Computed values

(100) SrCa2Zn2 surface (space group I4/mmm, no. 139), film thickness 4.9 Å by PET-OMAD-S (machine-learned potential) → surface energy σ 0.36 J/m²